Calculated properties

| compound | system | functional | remark | result |
|---|---|---|---|---|
| gaseous Co(NMe2)2 | name: bis(dimethylamido)cobalt | CCSD(T)//ωB97X-D3(BJ) | not checked against measurements; spin-contaminated; not a one-electron transition, so may not be a spectrum's first strong band | vertical electron affinity 1.08 eV; first VDE of the corresponding monoanion 1.22 eV |
| gaseous Cr(CO)4(N2) | name: tetracarbonyl(dinitrogen)chromium | ωB97M-V//ωB97X-D3(BJ) | not checked against measurements; far from the other functionals | vertical electron affinity 1.41 eV |
| gaseous Fe(acac)3 | name: tris(acetylacetonato)iron | r2SCAN-D4//ωB97X-D3(BJ) | not checked against measurements | vertical electron affinity 1.37 eV; first VDE of the corresponding monoanion 1.90 eV |
| gaseous Mn(CO)4 | name: tetracarbonylmanganese | CCSD(T)//ωB97X-D3(BJ) | not checked against measurements; a ground state's spin is unsure | vertical electron affinity 1.56 eV; adiabatic electron affinity 2.44 eV |
| gaseous Mn(OH)(CO)3 | name: tricarbonyl(hydroxo)manganese | CCSD(T)//ωB97X-D3(BJ) | not checked against measurements; spin-contaminated | vertical electron affinity 0.90 eV; adiabatic electron affinity 1.47 eV; first VDE of the corresponding monoanion 1.98 eV |